Calculated properties

hydroxylated monoclinic HfO₂(001) with a bridging OH coverage of 7.6 per nm², etch step HF(g) → F (on 1 Hf) + H (on 1 O) (HF splitting its H-F bond, starting over Hf and O), 1.06 nm² cell
functional: rev-vdW-DF2//r²SCAN+rVV10
remark: not checked against measurements
product energy with respect to the separated reactants: -1.42 eV

SiH2OCH(CH3)2 adsorbed on Si/Ti-terminated C54-TiSi2(131) (axes a < b < c)
functional: RPBE//rev-vdW-DF2
remark: the same calculation in rev-vdW-DF2 missed its lab check
formation energy relative to CH₄(g), H₂O(g), SiH₄(g) and H₂(g): 0.94 eV